Calculated properties

Q: What does LAK ΔSCF on r2SCAN geometries give for an O atom (neighbours Ga at 1.83 Å (which has 4 O), Zn at 1.88 Å (4 O), In at 2.26 Å (5 O); 3.76 Å from the defect) at an O vacancy holding two H (charge 0; as two H on metals; the missing O was bonded to 1 In and 3 Zn; nearest metals Zn at 1.8 Å, In at 1.9 Å, Zn at 2.0 Å, Zn at 3.2 Å and Zn at 3.2 Å) in amorphous InGaZnO4 of low density (4.75 g/cm³) (remark: not checked against measurements; a learned potential made the glass; includes a lasting rearrangement of the glass)?
A: The core-level O 1s binding-energy shift (relative to its element's mean in the defect-free film) is -0.86 eV.

Q: What does PBEsol ΔSCF on r2SCAN+rVV10 geometries give for a C atom (in C8H24HfN4; bonded to 3 H and N; C-N 1.45 Å; one of 6 alike) of reacted Hf(NMe2)4 (turned into C8H24ClHfN4 (with Cl from the slab, on Ge)) on 2×1-reconstructed Ge(100) slab with both atoms of every dimer singly Cl-terminated (θ = 0.78 nm⁻²) (remark: not checked against measurements; other products may be lower)?
A: The core-level C 1s binding-energy shift (relative to C bonded to 3 H and N in gaseous Hf(NMe2)4, a mean over 8 such atoms) is -0.18 eV.